{"formula": "a-InZnO (In:Zn = 1:2)", "case": "O atom (bonded to 1 In and 3 Zn; 3.48 Å from the defect) at interstitial H (charge +1; as a hydroxyl; nearest metals Zn at 2.5 Å, In at 2.6 Å, Zn at 2.6 Å, Zn at 2.6 Å and In at 3.0 Å)", "xc": "LAK on r²SCAN geometries", "remark": "such values missed their lab check; a learned potential made the glass; includes a lasting rearrangement of the glass", "quadrupole coupling C_Q of ¹⁷O [MHz]": 2.73}
{"formula": "a-InZnO (In:Zn = 2:1)", "case": "O atom (bonded to 2 In and 2 Zn; 2.86 Å from the defect) at interstitial H (charge +1; as a hydroxyl; nearest metals In at 2.6 Å, Zn at 2.6 Å, In at 2.7 Å, In at 2.7 Å and In at 3.0 Å)", "xc": "HSE06 on r²SCAN geometries", "remark": "such values missed their lab check; a learned potential made the glass; includes a lasting rearrangement of the glass", "quadrupole coupling C_Q of ¹⁷O [MHz]": 2.04}
{"formula": "amorphous In-Ga-Zn oxide (In:Ga:Zn = 4:1:1)", "case": "O atom (neighbours Zn at 1.97 Å (which has 5 O), Ga at 1.97 Å (4 O), In at 2.19 Å (3 O), In at 2.22 Å (6 O); 3.6 Å from the defect) at an O vacancy (charge 0; the missing O was bonded to 3 In; nearest metals In at 1.5 Å, In at 2.3 Å, In at 2.8 Å, In at 3.8 Å and In at 3.9 Å)", "xc": "HSE06 on r²SCAN geometries", "remark": "such values missed their lab check; a learned potential made the glass; includes a lasting rearrangement of the glass", "quadrupole coupling C_Q of ¹⁷O [MHz]": 2.08, "field-gradient asymmetry η": 0.77}
{"formula": "amorphous mixed oxide of indium, gallium and zinc in the atomic proportions 1:3:2", "case": "O atom (bonded to 2 In and 1 Ga; 2.23 Å from the defect) at an O vacancy (charge +2; the missing O was bonded to 2 Ga; nearest metals Ga at 1.6 Å, Ga at 2.7 Å, Zn at 2.8 Å, Ga at 3.1 Å and In at 3.5 Å)", "xc": "LAK on r²SCAN geometries", "remark": "such values missed their lab check; a learned potential made the glass; includes a lasting rearrangement of the glass", "quadrupole coupling C_Q of ¹⁷O [MHz]": 4.77}
{"formula": "amorphous In-Ga-Zn oxide (In:Ga:Zn = 2:3:1)", "case": "O atom (bonded to 1 In and 2 Ga; 3.59 Å from the defect) at an O vacancy with one H 2.1 Å away (charge -1; as H on metal; the missing O was bonded to 1 In and 2 Ga; the metals nearest to the vacant site are Ga at 1.6 Å, Ga at 1.6 Å, In at 2.3 Å, Ga at 3.5 Å and Ga at 3.8 Å)", "xc": "r2SCAN", "remark": "such values missed their lab check; a learned potential made the glass; metals trap two of the electrons, and in HSE06 such forms are almost never as stable as charge +1", "quadrupole coupling C_Q of ¹⁷O [MHz]": 4.84, "field-gradient asymmetry η": 0.51}
{"formula": "a-InZnO (In:Zn = 5:1)", "case": "O atom (bonded to 4 In at 2.06 to 2.46 Å), melt-quench model no. 5, without defects", "xc": "HSE06 on r²SCAN geometries", "remark": "such values missed their lab check; a learned potential made the glass", "quadrupole coupling C_Q of ¹⁷O [MHz]": -3.39}
{"formula": "amorphous mixed oxide of indium, gallium and zinc in the atomic proportions 3:1:2", "case": "O atom (bonded to 1 In, 1 Ga and 2 Zn; 2.99 Å from the defect) at an O vacancy (charge 0; the missing O was bonded to 1 In and 2 Zn; nearest metals Zn at 1.7 Å, Zn at 1.8 Å, In at 1.8 Å, In at 3.2 Å and Ga at 3.5 Å)", "xc": "LAK on r²SCAN geometries", "remark": "such values missed their lab check; a learned potential made the glass; the sign means little, as η is near 1", "quadrupole coupling C_Q of ¹⁷O [MHz]": -2.22}
{"formula": "amorphous mixed oxide of indium, gallium and zinc in the atomic proportions 1:3:6", "case": "O atom (neighbours Ga at 1.87 Å (which has 4 O), Ga at 1.88 Å (4 O), Zn at 2.00 Å (4 O); 3.69 Å from the defect) at interstitial H (charge -1; as H on metal; nearest metals Zn at 1.7 Å, Ga at 1.9 Å, Ga at 2.8 Å, In at 2.8 Å and Zn at 2.9 Å)", "xc": "LAK on r²SCAN geometries", "remark": "such values missed their lab check; a learned potential made the glass; usually not the lowest form at this charge", "quadrupole coupling C_Q of ¹⁷O [MHz]": 4.71, "field-gradient asymmetry η": 0.53}
{"formula": "amorphous mixed oxide of indium, gallium and zinc in the atomic proportions 2:1:1", "case": "O atom (bonded to 3 In at 2.07 to 2.17 Å), melt-quench model no. 8, without defects", "xc": "r2SCAN", "remark": "such values missed their lab check; a learned potential made the glass", "quadrupole coupling C_Q of ¹⁷O [MHz]": 5.38, "field-gradient asymmetry η": 0.29}
{"formula": "am-Ga2O3", "case": "O atom (bonded to 3 Ga at 1.81 to 1.99 Å), melt-quench model no. 8, without defects", "xc": "HSE06 on r²SCAN geometries", "remark": "such values missed their lab check; a learned potential made the glass", "quadrupole coupling C_Q of ¹⁷O [MHz]": 3.67}
{"formula": "amorphous mixed oxide of indium, gallium and zinc in the atomic proportions 1:4:1", "case": "O atom (bonded to 2 Ga and 1 Zn at 1.82 to 1.87 Å), melt-quench model no. 5, without defects", "xc": "HSE06 on r²SCAN geometries", "remark": "such values missed their lab check; a learned potential made the glass", "quadrupole coupling C_Q of ¹⁷O [MHz]": 5.78}
{"formula": "a-InGaO (In:Ga = 1:2)", "case": "O atom (bonded to 3 Ga; to 1 In and 3 Ga without the defect; 2.48 Å from the defect) at an O vacancy holding two H (charge 0; as two H on metals; the missing O was bonded to 3 Ga; nearest metals Ga at 1.9 Å, Ga at 2.3 Å, Ga at 2.7 Å, Ga at 3.0 Å and Ga at 3.3 Å)", "xc": "HSE06 on r²SCAN geometries", "remark": "such values missed their lab check; a learned potential made the glass; includes a lasting rearrangement of the glass", "quadrupole coupling C_Q of ¹⁷O [MHz]": 4.55}
{"formula": "amorphous Ga-Zn oxide (Ga:Zn = 5:1)", "case": "O atom (of a hydroxyl; neighbours Ga at 1.86 Å (which has 4 O), Ga at 2.04 Å (5 O); H at 1.007 Å; 1.01 Å from the defect) at interstitial H (charge +1; as a hydroxyl; nearest metals Ga at 2.3 Å, Ga at 2.5 Å, Zn at 2.6 Å, Ga at 2.6 Å and Zn at 3.1 Å)", "xc": "HSE06 on r²SCAN geometries", "remark": "such values missed their lab check; a learned potential made the glass", "quadrupole coupling C_Q of ¹⁷O [MHz]": 5.51, "field-gradient asymmetry η": 0.51}
{"formula": "a-GaZnO (Ga:Zn = 1:1)", "case": "O atom (bonded to 1 Ga and 2 Zn at 1.80 to 1.94 Å) (the lower in coupling of 2 such), melt-quench model no. 7, without defects", "xc": "HSE06 on r²SCAN geometries", "remark": "such values missed their lab check; a learned potential made the glass", "quadrupole coupling C_Q of ¹⁷O [MHz]": 3.92}
{"formula": "a-InZnO (In:Zn = 1:5)", "case": "O atom (bonded to 2 In and 2 Zn at 1.88 to 2.30 Å), melt-quench model no. 3, without defects", "xc": "r2SCAN", "remark": "such values missed their lab check; a learned potential made the glass", "quadrupole coupling C_Q of ¹⁷O [MHz]": -2.13, "field-gradient asymmetry η": 0.24}
{"formula": "amorphous mixed oxide of indium, gallium and zinc in the atomic proportions 3:1:1", "case": "O atom (bonded to 2 In and 2 Zn; 3.53 Å from the defect) at interstitial H (charge -1; as H on metal; nearest metals In at 1.7 Å, Ga at 2.4 Å, Ga at 2.9 Å, In at 2.9 Å and In at 3.2 Å)", "xc": "r2SCAN", "remark": "such values missed their lab check; a learned potential made the glass; usually not the lowest form at this charge", "quadrupole coupling C_Q of ¹⁷O [MHz]": 3.40, "field-gradient asymmetry η": 0.27}